{"compound": "orthorhombic Y3Au4Ga4", "space_group": "Immm, no. 71", "method": "r2SCAN", "density of states at the Fermi energy [per eV per atom]": 0.39}
{"compound": "NaCl-type YSb", "method": "r2SCAN+rVV10", "interband ε2 at 0.5 eV": 2.3, "interband ε2 at 0.75 eV": 0.47, "interband ε2 at 1 eV": 7.7, "interband ε2 at 1.25 eV": 16, "interband ε2 at 1.5 eV": 13, "interband ε2 at 2 eV": 12}
{"compound": "trigonal CaZn2(BO3)2", "space_group": "P-3, no. 147", "method": "HSE06", "computed lowest direct bandgap [eV]": 5.59, "computed band-gap energy (incl. SOC) [eV]": 5.18}
{"compound": "orthorhombic BaZnGa2Ge", "space_group": "Imm2, no. 44", "method": "r2SCAN", "stiffness coefficient c44 [GPa]": 41.4, "stiffness coefficient c55 [GPa]": 44.3, "stiffness coefficient c66 [GPa]": 40.1}